DFT results

At the DFT (r2SCAN) level, Zr2SnPt [C2/m] (periodic 2/2 multilayer) shows a DOS within ~0.4 eV of EF of 0.636 states/eV per atom.

According to DFT (PBEsol), Cu5Pt5InPb [Pmm2] (periodic 2/2 multilayer) has a DOS within ~0.4 eV of EF of 0.424 states/eV per atom.

At the DFT (r2SCAN) level, Sc4AuCu2Cd [R-3m] shows a DOS within ~0.4 eV of EF of 0.729 states/eV per atom.

According to SCAN, Sr2CdNBi [P4/mmm] has a DOS within ~0.4 eV of EF of 0.188 states/eV per atom.

At the DFT (r2SCAN) level, ordered NbTiMo0.5W0.5Co [P4mm] (periodic 1/1 multilayer) shows a DOS within ~0.4 eV of EF of 0.843 states/eV per atom.

According to DFT (r2SCAN), YAuCd [P4/mmm] has a DOS within ~0.4 eV of EF of 0.416 states/eV per atom.

At the DFT (PBEsol) level, Nb2V2PdIn [Cmmm] (periodic 1/1 multilayer) shows a DOS within ~0.4 eV of EF of 0.866 states/eV per atom.

According to DFT (PBEsol), ordered Mg0.5Cd0.5Te [P-6m2] (periodic 4/4 multilayer) has a DOS within ~0.4 eV of EF of 0.169 states/eV per atom.

According to DFT (LDA), Pt4CoNi [P4/mmm] (periodic 1/1 multilayer) has a DOS within ~0.4 eV of EF of 1.329 states/eV per atom, a spin polarization P close to the Fermi level of -26.37 %, a Voigt–Reuss–Hill shear modulus of 108.1 GPa, an isotropic Young's modulus in the Voigt–Reuss–Hill (VRH) scheme of 287.3 GPa, a maximum local spin moment of 1.878 Bohr magnetons and an atomic orbital magnetic moment (most magnetic element) of 0.044 Bohr magnetons.

According to r2SCAN-L, TiTaV2Ge2 [P4mm] has a DOS within ~0.4 eV of EF of 0.515 states/eV per atom.

According to r2SCAN+D3(BJ), ZrSeTe [P-3m1] has a DOS within ~0.4 eV of EF of 0.190 states/eV per atom.

At the DFT (r2SCAN) level, CrMoB [P4/mbm] (periodic 1/1 multilayer) shows a DOS within ~0.4 eV of EF of 0.695 states/eV per atom.